DFT results

film of AlP(110) on SiGe(110), fit 2
functional: r²SCAN+rVV10 with HSE06 band edges
remark: this method missed its lab check
valence band offset E_v(AlP) − E_v(SiGe): -1.52 eV
conduction band offset E_c(AlP) − E_c(SiGe): -0.26 eV

PtGa2 on O-terminated diamond(100)
functional: DFT (r2SCAN)
interfacial energy: -1.78 J/m2